At the r2SCAN level, YIr2Si4 (space group Pnma) shows a volume of 15.7 Å³ per atom.